First-principles data

aqueous [Cd(C6H4N3)(H2O)5]⁺, octahedral, singlet, ligand bound by 1 ring N; ligand, in any protonation state: benzotriazole | B3LYP-D4/C-PCM with 12 explicit outer waters | mean bond length from Cd to the ligand's ring N 2.254 Å | mean bond length from Cd to water 2.383 Å | number of hydrogen bonds donated to the outer waters 9 | number of hydrogen bonds accepted from the outer waters 4